Computed values

HSE06 predicts that K₂ZrH₆ (space group Ama2) has a calculated band gap of 4.26 eV.

r2SCAN+rVV10 predicts that LiAgMgBr₄ (space group Imma) has an n-type DOS effective mass of 0.29 m_0, a N_c at room temperature of 3.9e+18 cm^-3, a gap to the next-higher conduction band of 0.98 eV, a hole mass of 1.6 m_0, a hole DOS effective mass of 2.8 m_0 and a hole effective density of states (Nv) at room temperature of 1.2e+20 cm^-3.

r2SCAN shifted to the HSE06 gap gives Sr4ZrN4 (space group P-1) a refractive index at 589 nm in a direction 32° from the a axis of 2.52, a refractive index at 589 nm in a direction 58° from the a axis of 2.55 and a real part of the refractive index at 589 nm with the electric field 43° off the b axis of 2.64.

r2SCAN+rVV10 predicts that CrAt3 (space group R-3) has a site-projected magnetic moment of Cr of 3.23 μB and a site-projected magnetic moment of At of -0.10 μB.

r2SCAN+U predicts that CoPtSbO₆ (space group P4₂nm) has a V_zz(Co) of 19.6 ×10²¹ V/m², a η_Q(Co) of 0.09, an absolute value of the nuclear quadrupole coupling constant of cobalt of 199 MHz, a highest Co NQR frequency of 42.6 MHz, a V_zz(Sb) of 5.79 ×10²¹ V/m² and a η_Q(Sb) of 0.64.

r2SCAN predicts that HfNbRh₆ (space group P-6m2) has a formation energy of -0.65 eV per atom.

r2SCAN + SOC gives BaGaSiH (space group P3m1) a spin splitting of the valence band of 9 meV, a spin splitting of the conduction band of 5 meV and a conduction-band spin-splitting coefficient α of 0.31 eV Å.

r2SCAN+U+rVV10 gives BaPb₂MnBr₈ (space group P2/m) a NN Mn–Br separation of 2.69 Å, a NN Pb–Br separation of 3.02 Å and a NN Ba–Br separation of 3.16 Å.

r2SCAN predicts that RbTl₄Np₃O₁₂ (space group Im-3m) has an atomic volume of 17.2 Å³ per atom.

r2SCAN+U+rVV10 shifted to the HSE06 gap gives Ca₃VI₈ (space group R-3m) a refractive index for 589 nm light polarised normal to the c axis of 2.01 and a n_c(589 nm) of 1.98.

r2SCAN gives SrPdGeSi₂ (space group I4mm) a NN Pd–Si separation of 2.43 Å, a NN Pd–Ge separation of 2.58 Å and a NN Sr–Ge separation of 3.25 Å.

r2SCAN predicts that Y₂AuO₂ (space group I4/mmm) has a G of 36.0 GPa, a modulus of elasticity of 95.7 GPa, a Poisson ratio (ν) of 0.33, a crystallographic density D_x of 7.60 g/cc, a bulk modulus −V(∂P/∂V) of 92.2 GPa and a Ranganathan–Ostoja-Starzewski anisotropy index of 2.4.

r2SCAN gives Y2PtGa (space group P4/mmm) an average QTAIM charge of Y of 1.65 e, an average QTAIM charge of Pt of -2.03 e and an average QTAIM charge of Ga of -1.26 e.

r2SCAN+rVV10 predicts that La₄As₂Cl₃ (space group P-3m1) has an As 4p orbital occupancy per atom of 3.7, a normalized first moment of the occupied As 4p projected density of states about E_F of -2.86 eV, a Cl 3p orbital occupancy per atom of 5.3 and a normalized first moment of the occupied Cl 3p projected density of states about E_F of -5.99 eV.

r2SCAN predicts that BiZrO4 (space group Cmmm) has a Bi-6s N(E_F) per eV per Bi atom of 0.39, a Bi-6p N(E_F) per eV per Bi atom of 0.008, a Zr-4d N(E_F) per eV per Zr atom of 0.083 and an O-2p N(E_F) per eV per O atom of 0.22.

r2SCAN+U predicts that RbCrF₆ (space group R-3) has a crystallographic density D_x of 3.49 g/cc.

r2SCAN predicts that Zr₈O₃N₂ (space group C2/m) has a real relative permittivity (n² − k²) at 633 nm of 4.8 and an imaginary part of the relative permittivity at 633 nm of 17.

r2SCAN predicts that Ce₂OsRhAs₂O₂ (space group P-4m2) has an O 2p orbital occupancy per atom of 4.7 and a normalized first moment of the occupied O 2p projected density of states about E_F of -4.90 eV.

r2SCAN predicts that CaLa2Ni2 (space group P4/mbm) has an absolute value of the nuclear quadrupole coupling constant of lanthanum of 37.6 MHz, a highest La NQR frequency of 8.04 MHz, a V_zz(Ni) of -3.50 ×10²¹ V/m², a η_Q(Ni) of 0.23, an absolute value of the nuclear quadrupole coupling constant of nickel of 13.7 MHz and a highest Ni NQR frequency of 6.92 MHz.

r2SCAN gives Co2RhPd (space group P4/mmm) a mean Bader basin volume V_Bader of Co of 10.7 Å^3, a mean Bader basin volume V_Bader of Rh of 15.1 Å^3 and a mean Bader basin volume V_Bader of Pd of 15.5 Å^3.

r2SCAN predicts that Au₂InGa₃ (space group P-4m2) has a N(E_F) with SOC of 0.30 per eV per atom.

r2SCAN gives Ca₃In₄Sn (space group Cmcm) a CIELAB lightness L* of 81, a CIELAB a* (+ red, − green) of 0.00, a CIE b* of -4 and a C* (CIELAB color) of 4.

r2SCAN+rVV10 predicts that Rb₂Ba₆Sb₅HO (space group I4/mcm) has a V_zz(Rb) of 1.94 ×10²¹ V/m², a η_Q(Rb) of 0.60, an absolute value of the nuclear quadrupole coupling constant of rubidium of 6.26 MHz, a highest Rb NQR frequency of 3.31 MHz, a V_zz(O) of -0.43 ×10²¹ V/m² and a η_Q(O) of 0.00.

r2SCAN predicts that RbK₃Cd₂Pb₂ (space group Pm) has an n-type DOS effective mass of 0.73 m_0, a N_c at room temperature of 1.6e+19 cm^-3, a gap to the next-higher conduction band of 0.29 eV, a hole mass of 0.80 m_0, a hole DOS effective mass of 0.97 m_0 and a hole effective density of states (Nv) at room temperature of 2.4e+19 cm^-3.